First-principles data

rev-vdW-DF2 predicts that the reaction Ru(tmm)(CO)3* → Ru(tmm)(CO)2* + CO* on Ru(0001) precovered with 10.1 O per nm² (1.59 nm² cell, tmm: trimethylenemethane) has a ruthenium-carbon distance in the activated complex (bond being broken) of 2.72 angstrom, an absolute value of the transition-state imaginary frequency, frozen slab of 101 cm⁻¹, a net Bader charge of the adsorbate at the transition state of -0.06 e and a zero-point vibrational energy correction to the forward reaction barrier of -0.01 eV.